When rhombohedral InGa₅B₂P₈ (space group R3m) is calculated with r²SCAN, the computed direct band gap is 0.247 eV.
When orthorhombic InAl₆P₂As₅ (space group Imm2) (on the lattice of GaAl6P2As5) is calculated with r²SCAN, the mean nearest-neighbour distance is 2.417 Å and the average distance from the In site to its 4 nearest neighbors is 2.541 Å.
When tetragonal CaTiO₃ (+1.5% uniaxial strain along [110], other dimensions held) is calculated with r²SCAN (remark: doubtful), the hole effective mass (harmonic mean over directions) is 1.948 m_0.
When orthorhombic Cu₂In (space group Pnma) is calculated with PBEsol, the formation enthalpy is 0.0 eV/atom. In experiments on Cu2In (η, P63/mmc), the formation enthalpy is -24 kJ/mol, or -0.0829 eV/atom.
We ran LDA on orthorhombic Cd₄HgS₄Te (space group Imm2) (remark: doubtful: the gap is so narrow that the bands may be crossed or inverted) and found that its computed bandgap is 0.1 eV.
We ran SevenNet-l3i5 (machine-learned potential) on Pt4Ag3 (space group I4/mmm) and found that its C44 is 42.93 GPa, its Poisson's ratio from the Hill-averaged bulk and shear moduli is 0.399, its longitudinal wave velocity of the polycrystalline aggregate is 3.820 km s⁻¹, its polycrystalline transverse sound velocity is 1.565 km s⁻¹ and its Debye temperature Θ_D from the average sound velocity is 207.1 K.
When tetragonal BaYMn₄P₄ (space group P4/mmm) (at 3 GPa) is calculated with HSE12s, the mean density of states in a window of roughly ±0.2 eV centred on E_F is 0.177 states/eV per atom, the electron spin polarization in an energy window around E_F is -12.24 % and the maximum site-projected spin moment is 4.383 μ_B.
When cubic Ba₂IrS₆ (space group Fm-3m) is calculated with MS-PBEl, the mean atomic volume is 23 Å³/atom.
When AgAlSiTe4 (space group I-4) (+0.8% uniaxial strain along [001]) is calculated with LAK, the strain energy is 0.166 meV per atom and the uniaxial stress (tension positive) is 0.216 GPa.
When orthorhombic Li₃N (space group Cmcm) is calculated with PBEsol, the strong-absorption onset (α = 10 μm⁻¹) is 2.593 eV, the optical reflectance for 589 nm light is 22.41 %, the real refractive index (589 nm) is 2.797, the optical extinction coefficient at a wavelength of 589 nm is 0.063, the real refractive index (193 nm) is 1.440 and the optical extinction coefficient at a wavelength of 193 nm is 0.290. In the lab, Li3N (P6/mmm) shows a refractive index of 2.12 (at 589 nm).
When NaCl-type ScSe is calculated with r²SCAN, the mean density of states in a window of roughly ±0.2 eV centred on E_F is 0.612 states/eV per atom and the average v_F is 6.585 10⁵ m/s.
When rhombohedral CsS₃Cl (space group R3m) is calculated with AM05, the softest optical mode frequency at q = 0 (negative if unstable) is -114.4 cm⁻¹.
When Zr2HgAl (space group Amm2) is calculated with PET-OMat-S (machine-learned potential), the VRH shear modulus G is 51.02 GPa, the isotropic Young's modulus in the Voigt–Reuss–Hill (VRH) scheme is 131.7 GPa, the energy per atom referenced to the P4/mmm structure is 42.09 meV per atom, the Poisson's ratio from the Hill-averaged bulk and shear moduli is 0.290, the longitudinal wave velocity of the polycrystalline aggregate is 4.609 km s⁻¹ and the polycrystalline transverse sound velocity is 2.505 km s⁻¹.
When rhombohedral Ti₂Ta₂Ru₂Co₃Ni₃ (space group R3m) is calculated with r²SCAN, the mean density of states in a window of roughly ±0.4 eV centred on E_F is 1.258 states/eV per atom.
We ran mTASK on cubic Kr (space group Fm-3m) (at 4 GPa) and found that its electron band mass is 0.42 m_0. Measurements on Kr (solid, Fm-3m) at ambient pressure find an electron mass of 0.5 m_e (from Wannier series of methyl iodide impurity, impurity absorption spectra).
When L21 MnPd₂In (+1% biaxial strain in the (001) plane) is calculated with HSE06, the mean density of states in a window of roughly ±0.2 eV centred on E_F is 0.328 states/eV per atom, the electron spin polarization in an energy window around E_F is -14.35 % and the maximum site-projected spin moment is 4.478 μ_B. In experiments on unstrained MnPd2In (cubic, Fm-3m), the ordered moment is 4.3 μB (for Mn, 4.2 K).